{"formula": "AgCu₅", "sg": "R32, no. 155", "case": "fixed RhCu₅ cell", "xc": "r2SCAN+SOC", "electronic density of states near the Fermi level (within about 0.2 eV) [states/eV per atom]": 0.307}